Calculated properties

- gaseous InCl3(OH2), name: aquatrichloroindium: binary-encounter-Bethe (BEB) theory on Hartree-Fock orbitals with an ωB97M-V threshold (remark: not checked against measurements) 12 eV total electron ionisation (EI) cross-section 0.198 Å², 15 eV total electron ionisation (EI) cross-section 2.05 Å², 20 eV total electron ionisation (EI) cross-section 5.56 Å², 30 eV total electron ionisation (EI) cross-section 10.1 Å², 50 eV total electron ionisation (EI) cross-section 14.1 Å², 70 eV total electron ionisation (EI) cross-section 15.0 Å²